{"compound": "Sc3NiAu2", "space_group": "P4/mmm", "method": "GGA-PBEsol", "mean atomic volume [Å³ per atom]": 17.7}